Compound, Case, Theory, Remark, ²H quadrupolar coupling constant (C_Q) [MHz], Electric field gradient asymmetry parameter
"InGaZnO₄ (amorphous, quench rate = 270 K/ps)", "H atom (of a hydroxyl; nearest O at 0.970 and 2.08 Å; its O has In at 2.14 Å (which has 6 O), In at 2.45 Å (6 O)) at interstitial H (charge -1; as a hydroxyl; nearest metals Zn at 2.5 Å, In at 2.7 Å, Ga at 2.9 Å, In at 3.0 Å and In at 3.0 Å)", HSE06 on r2SCAN geometries, "such values missed their lab check, which had only other elements; a learned potential made the glass; it may ionize in a larger cell; metals trap two of the electrons, and in HSE06 such forms are almost never as stable as charge +1", 0.283, 0.03